Computed values

double perovskite Cs2AgAsCl6 (Fm-3m) was studied in r2SCAN+rVV10, where its hole mass in the heaviest direction equals 0.42 mₑ, its holes' distance to the next band at their edge equals 1.04 eV, its electrons' least distance to the next band, among the states near their edge equals 2.05 eV, its holes' least distance to the next band, among the states near their edge equals 0.94 eV, its greatest mass of either carrier in any direction equals 0.42 mₑ and its greater of the two carriers' density-of-states masses equals 1.12 mₑ.